{"formula": "tetragonal Co1 In5 Y1", "sg": "P4/mmm, tetragonal", "xc": "r2SCAN", "mean Bader basin volume V_Bader of Y [Å³]": 16.7, "mean Bader basin volume V_Bader of Co [Å³]": 15.8, "mean Bader basin volume V_Bader of In [Å³]": 24.3}